Computed values

When Si on Hf's site near the interface of amorphous HfO2 on amorphous In3GaZn2O8 (0.2 Å into the amorphous In3GaZn2O8 from interface 1, at a site bonded to 6 O) is calculated with HISS (remark: one site in one model; includes a wider rearrangement of the stack; involves a charge at which the stack's own anions bond to each other; not converged with the cell's size; the same calculation in HSE06 missed its lab check), the defect level (+2/0) above EV of a-In3GaZn2O8 is 1.47 eV.